DFT results

Calculations on a Sb dopant on a Sn site (SbSn) in Sn₇GeO₁₆ [Immm, No. 71] (site 2a: 0 0 0) with HSE06 yield a donor level (+/0) above Ev of 2.81 eV and a donor ionization energy (+/0) of 0.02 eV.
Calculations on a Li dopant on a Mg site (LiMg) in Mg₃Te₂Se [Cc, No. 9] (site 4a: 0 0.07 0) with r²SCAN+rVV10 with HSE06 band edges (remark: further charges may be stable) yield an acceptor ionization energy (0/−) of 0.88 eV and an acceptor level (0/−) below Ec of 2.33 eV.
With r²SCAN+rVV10 with HSE06 band edges, we obtain for a S-on-Sb antisite defect (SSb) in YSbS₃ [P2₁/m, No. 11] a transition level (+/−) above Ev of 0.38 eV and a transition level (+/−) below Ec of 1.00 eV.
With r²SCAN with HSE06 band edges, we obtain for a Mo dopant on a Si site (MoSi) in 3C-SiC a double donor level (2+/+) above Ev of 0.89 eV, a double donor level (2+/+) below Ec of 1.34 eV, a donor level (+/0) above Ev of 1.45 eV and a donor ionization energy (+/0) of 0.78 eV.
With r²SCAN+rVV10 with HSE06 band edges, we obtain for Zr on La's site in La3Cu3Bi4 [I-43d] a donor level (+/0) above Ev of 0.53 eV and a donor ionization energy (+/0) of 0.01 eV.
Calculations on Se vacancy in Ag2PSe3 [P212121] (site 4a at 0.24 0.2 0.79) with DD-RSH-CAM yield a transition level (0/2−) above Ev of 1.64 eV and a transition level (0/2−) below Ec of 0.53 eV.
With HSE06, we obtain for a pair made of a Mg dopant on a Ga site and a C dopant on an O site (MgGa–CO) in β-Ga₂O₃ (remark: the host may rearrange around C_O–Mg_Ga(+1)) a double donor level (2+/+) above Ev of 2.45 eV, a double donor level (2+/+) below Ec of 1.73 eV, a donor level (+/0) above Ev of 3.11 eV and a donor ionization energy (+/0) of 1.07 eV.
Calculations on a vacancy on the Hf sublattice (VHf) in orthorhombic-I HfO₂ [Pbca, No. 61] with HSE06 yield a transition level (3+/0) above Ev of 1.11 eV, a transition level (3+/0) below Ec of 4.86 eV, an acceptor ionization energy (0/−) of 1.58 eV and an acceptor level (0/−) below Ec of 4.39 eV.
Calculations on S vacancy in Cd4SeS3 [Pmn21] (site 4b at 0.25 0.33 0.11) with r²SCAN+rVV10 with HSE06 band edges (remark: further charges may be stable) yield a transition level (2+/0) above Ev of 0.99 eV and a transition level (2+/0) below Ec of 1.06 eV.
With r²SCAN+rVV10 with HSE06 band edges, we obtain for La on Ga's site in La3ZnGaSe7 [P63] a transition level (0/2−) above Ev of 1.83 eV and a transition level (0/2−) below Ec of 0.62 eV.
Calculations on an Al dopant on a Si site (AlSi) in SiP₂O₇ [P6₃/m, No. 176] with DD-RSH-CAM (remark: further charges may be stable) yield an acceptor ionization energy (0/−) of 3.01 eV and an acceptor level (0/−) below Ec of 8.17 eV.
Calculations on interstitial Se (Seᵢ) in Al₂GeSe [I4̄2d, No. 122] with r²SCAN with HSE06 band edges (remark: further charges may be stable) yield a transition level (0/2−) above Ev of 1.67 eV and a transition level (0/2−) below Ec of 0.14 eV.